DFT results

Calculations on MgAuAg3 (Cmcm) with MACE-MPA-0 (machine-learned potential) yield a lowest zone-center optical phonon frequency (negative if imaginary) of 50.37 cm^-1.

Calculations on Mn5Al (Cmmm) with MACE-MPA-0 (machine-learned potential) yield a lowest zone-center optical phonon frequency (negative if imaginary) of 93.77 cm^-1.